Calculated properties

DFT-PBEsol run on Ga2GeMn2(10-10) surface (space group P-3m1), 7.1 Å film finished: net moment = 0.96 μB per atom
DFT-HSE06 run on La2Rh3Zn(10-10) surface (space group P63/mmc), 14.5 Å film finished: calculated band gap = 0.00 eV
DFT (LDA) run on ordered In0.2Ga0.2Al0.6P(100) surface (space group Imm2), 7.8 Å film finished: ionization potential = 5.65 eV
SCAN+rVV10 run on HgKNaTe2 (space group I-4m2), neutral Te-on-Hg antisite (TeHg), 25-atom cell, from the pure elements (remark: doubtful: it includes the strain energy of another functional's geometry) finished: defect formation energy = 0.63 eV
DFT-PBEsol run on vacancy-ordered double perovskite Cl6HfRb2 (space group Fm-3m), neutral H interstitial (H_i), 36-atom cell, from the pure elements finished: defect formation energy = 2.55 eV
DFT-PBEsol run on GaNiPdSc (space group F-43m), Ti substitutional on Sc (TiSc), 1 in 8 finished: density of states within about 0.4 eV of the Fermi level = 0.607 states/eV per atom
r2SCAN+SOC run on ordered W0.5Mo0.5Pt2(110) surface (space group P4/mmm), 5.8 Å film finished: work function = 5.15 eV
DFT-r2SCAN run on ScZnIn (space group P-62m) finished: energy of formation = -0.42 eV per atom
DFT-r2SCAN run on Pb2TaRuO6 (space group R-3), (11-20) surface, 5.6 Å film finished: surface energy = 0.79 J/m²
DFT-HSE06 run on CdPbRb2 (space group Cmcm) finished: calculated widest gap near the Fermi level = 0.480 eV, calculated gap between filled and empty levels = 0.480 eV
OFR2 run on AlGeLaPb (space group P3m1) (remark: doubtful: it includes the strain energy of another functional's geometry) finished: energy of formation = -0.39 eV per atom
r2SCAN+D3(BJ) run on Mo3WSe4S4 (space group Cm) finished: mean distance from S to its 3 nearest neighbours = 2.400 Å, mean distance from Se to its 3 nearest neighbours = 2.527 Å
r2SCAN+SOC run on TaNbC2 (space group I41/amd), (001) surface, 8.9 Å film finished: work function = 3.55 eV
mBEEF run on ordered HgS0.5Te0.5(110) surface (space group I-42d), 8.8 Å film (remark: doubtful: it includes the strain energy of another functional's geometry) finished: surface energy = 0.11 J/m²
DFT-r2SCAN run on ordered Mg0.5Hg0.5S(100) surface (space group Pna21), 10.6 Å film finished: electron affinity = 4.23 eV
DFT-PBEsol run on CaPb4S5 (space group I4/m), neutral Pb vacancy (VPb), 30-atom cell, from the pure elements finished: defect formation energy = 2.52 eV
optB86b-vdW run on Sb2Te3, 2D sheet finished: ionization potential = 5.12 eV
DFT-PBEsol run on NbSc2Zn (space group P4/mmm), neutral Nb-on-Sc antisite (NbSc), 32-atom cell finished: density of states within about 0.4 eV of the Fermi level = 0.977 states/eV per atom
DFT-PBEsol run on LaPd2Ga2 (space group P4/nmm), (100) surface, 6.6 Å film finished: density of states within about 0.2 eV of the Fermi level = 0.625 states/eV per atom
HSEsol run on Cu2Al5 (space group I4/mmm), (110) surface, 9.9 Å film finished: work function = 4.52 eV
DFT-r2SCAN run on beta-NaFeO2-type MgN2Si, F substitutional on N (FN) (site 2 of 2), 1 in 16 finished: substitution energy = 1.11 eV
DFT-PBEsol run on Bi2O5Sr2 (space group Pnma), Si substitutional on Bi (SiBi) (site 2 of 2), 1 in 8 (remark: doubtful) finished: substitution energy = -2.66 eV
DFT-r2SCAN run on AgPt3Sr12 (space group R-3) finished: volume = 44.1 Å³ per atom
GW (G0W0 from r2SCAN) run on CoAsTe (space group P213) finished: calculated smallest direct gap = 1.206 eV
BLYP run on Hf2TiTe6, neutral Hf vacancy in a sheet, 27-atom cell (remark: doubtful) finished: density of states within about 0.4 eV of the Fermi level = 0.471 states/eV per atom
DFT (LDA) run on Li2H8AsPC2O6 (space group P21) (remark: doubtful: it includes the strain energy of another functional's geometry) finished: energy of formation = -1.28 eV per atom
rVV10 run on ordered HfS0.25SeTe0.75 (space group P1), neutral Se vacancy (VSe) (site 2 of 4), 24-atom cell, from the pure elements (remark: doubtful: it relaxed to a cell whose proportions differ from the given one's by over 8%) finished: defect formation energy = 3.77 eV
DFT-r2SCAN run on CaLaCo4As4 (space group P4/mmm) (remark: doubtful; without LO-TO splitting) finished: top optical phonon = 278 cm⁻¹
MS2 run on MgAc2O4 (space group I4/mmm), neutral Mg vacancy, 35-atom cell finished: net spin moment of the cell = 1.996 μB, largest spin moment on one atom = 0.286 μB
PET-OMat-S (machine-learned potential) run on ordered Cd0.4Zn0.6S0.4Te0.6 (space group R3m) finished: energy of formation = -0.51 eV per atom
AM05 run on Rh6Si4Y (space group P-6m2), neutral Si vacancy (VSi) (9-fold site), 33-atom cell finished: density of states within about 0.4 eV of the Fermi level = 0.494 states/eV per atom
DFT-r2SCAN run on AlNbO4(010) surface (space group C2/c), 15.1 Å film finished: ionization potential = 7.25 eV